{"compound": "cubic AlAs", "space_group": "F4̄3m", "system": "[111] compression with full transverse and shear relaxation", "method": "r²SCAN", "distance between the Al-As neighbours that the load stretches most (at 10% compressive strain) [Å]": 2.443, "distance between the Al-As neighbours that the load stretches most (at 12% compressive strain) [Å]": 2.443, "distance between the Al-As neighbours that the load stretches most (at 14% compressive strain) [Å]": 2.444, "distance between the Al-As neighbours that the load stretches most (at 16% compressive strain) [Å]": 2.447, "distance between the Al-As neighbours that the load stretches most (at 18% compressive strain) [Å]": 2.450}